MACE-MPA-0 (machine-learned potential) predicts that HfTeSCl2 (space group Cm, #8) (remark: doubtful: it includes the strain energy of another functional's geometry) has an excess enthalpy over a mechanical mixture of C2/m HfS2Cl2 and C2/m HfTe2Cl2 of 35.64 meV/atom.